DFT results

transition-state theory on rev-vdW-DF2//r²SCAN+rVV10 (no better than guessing on published processes) run on pristine Ru(0001) compared to a-InGaZnO4 with a surface OH density of 6.9 per nm², initial uptake of (1-ethyl-1,4-cyclohexadiene)(ethylbenzene)ruthenium with no inhibitor, precursor at 10 Pa (remark: this method missed its lab check on sticking probabilities; first steps on ideal surfaces, not a film's selectivity; one patch of a glass that a learned potential made; the limits are for a further step that takes 1 s or no time; the slab has a lower form; this approach missed its lab check on selectivity; uptake on InGaZnO4 may be too low; uptake on Ru(0001) may be too high) finished: lower limit of the common logarithm of the Ru(0001)-to-InGaZnO4 uptake-rate ratio at 150 °C = 8.8, lower limit of the common logarithm of the Ru(0001)-to-InGaZnO4 uptake-rate ratio at 250 °C = 8.4, lower limit of the common logarithm of the Ru(0001)-to-InGaZnO4 uptake-rate ratio at 350 °C = 8.1, log10(uptake rate on Ru(0001) / uptake rate on InGaZnO4) at 150 °C, upper limit = 12.8, log10(uptake rate on Ru(0001) / uptake rate on InGaZnO4) at 250 °C, upper limit = 11.3, log10(uptake rate on Ru(0001) / uptake rate on InGaZnO4) at 350 °C, upper limit = 10.3